Computed values

amorphous In-Ga-O with In:Ga = 1:5, O atom (bonded to 2 In and 2 Ga; 3.51 Å from the defect) at interstitial H (charge -1; as H on metal; nearest metals Ga at 1.7 Å, In at 2.0 Å, Ga at 3.1 Å, Ga at 3.2 Å and Ga at 3.2 Å) | LAK on r2SCAN geometries (remark: such values missed their lab check; a learned potential made the glass; usually not the lowest form at this charge; includes a lasting rearrangement of the glass; the sign means little, as η is near 1) | C_Q (e²qQ/h) of ¹⁷O -2.37 MHz
neutral Be atom interacting with a neutral Sn atom in vacuum, lowest electronic state found | scalar-relativistic r2SCAN | highest occupied molecular orbital energy at a separation of 1.5 Å -5.03 eV | highest occupied molecular orbital energy at a separation of 1.6 Å -5.12 eV | highest occupied molecular orbital energy at a separation of 1.8 Å -5.29 eV | highest occupied molecular orbital energy at a separation of 2 Å -5.09 eV | highest occupied molecular orbital energy at a separation of 2.2 Å -4.88 eV
second intermediate of Sc-O bond breaking in the aqueous etching of Sc2O3 by HF (modeled with the Sc(OH)2(H2O)-OSc(OH)2(H2O) cluster), 3 further explicit waters, etchant at 1 mol/L, a path on which the metal first binds the new group; at this point: with the bond whole and a new group other than water on the metal | B3LYP-D4/C-PCM | distance between the central Sc and the leaving O 2.370 angstrom | length of the new Sc-F bond 1.937 angstrom | ∠(new bond, bond to LG) 87 °
the aqueous cleavage of the Si-O bond of Si(CH3)(OH)2-OSiH3 (a cluster model of a low-k organosilicate) by HF with H3O⁺, 3 further explicit waters, etchant at 1 mol/L, its parts already together, associative path | DLPNO-CCSD(T)/CBS//B3LYP-D4 plus ωB97M-V/SMD solvation (remark: this method missed its lab check) | Gibbs free energy of activation ΔG‡ at 25 °C for the greatest climb from the reactants or any previously reached minimum 71.8 kJ mol⁻¹ | log10 of the Eyring rate constant per bond (s⁻¹) at 25 °C and 1 M preassociated etchant 0.2
freestanding Hf0.5Zr0.5O2 membrane with (100) faces and 6 cation layers, derived from the polar oIII polymorph (Pca2_1), polar axis c, Hf and Zr in alternate planes, at +1.5% biaxial strain, bare | r2SCAN+rVV10 (remark: not checked against measurements; it may have no barrier to the lower form; only metastable) | cation Bader charge averaged over cation layer 1 (layer 1 at the positive polar face) 2.60 e | cation Bader charge averaged over cation layer 2 (layer 1 at the positive polar face) 2.67 e | cation Bader charge averaged over cation layer 3 (layer 1 at the positive polar face) 2.67 e | cation Bader charge averaged over cation layer 4 (layer 1 at the positive polar face) 2.67 e | cation Bader charge averaged over cation layer 5 (layer 1 at the positive polar face) 2.67 e | cation Bader charge averaged over cation layer 6 (layer 1 at the positive polar face) 2.60 e
electron-impact dissociative attachment of SiClBrI2 gas forming SiClI2 and Br⁻ | PBE0-D3(BJ)//ωB97X-D3(BJ) (remark: not checked against measurements) | reaction threshold energy from thermochemistry at 0 K 0.35 eV
Ruddlesden-Popper Ca3Hf2O7, (001) film at -2% biaxial strain, space group Cmc21, the ideal Ruddlesden-Popper cell's axes a ≤ b | PBEsol on r2SCAN+rVV10 geometries (remark: not checked against measurements) | mean O Born charge Z* parallel to a -2.62 e | ⟨Z*bb⟩ of O -2.62 e | average Born effective charge of O along the c axis -2.53 e
an isolated pair of neutral Mg and Pd atoms, lowest electronic state found, relative to the separate atoms | scalar-relativistic MP2 (remark: not checked against measurements) | interaction energy at a separation of 1.2 Å 36.80 eV | interaction energy at a separation of 1.3 Å 22.66 eV | interaction energy at a separation of 1.4 Å 13.83 eV | interaction energy at a separation of 1.5 Å 8.202 eV | interaction energy at a separation of 1.6 Å 4.569 eV | interaction energy at a separation of 1.8 Å 0.675 eV